Calculated properties

At the MS0 level, Rb₂TeSe₂ [Cmc2₁] shows a computed bandgap of 1.21 eV.
At the DFT (r2SCAN) level, a neutral missing Ga atom in Ca₂Pd₃Ga [R3̄m] (24-atom cell) shows a density of states within about 0.4 eV of the Fermi energy of 0.355 states/eV per atom.